First-principles data

Crystal	Symmetry	Theory	Remark	Direction-averaged optical dielectric constant	n∞ (orientational average)
GaBPAs	R3m	DFT-PBEsol	doubtful	11.29	3.360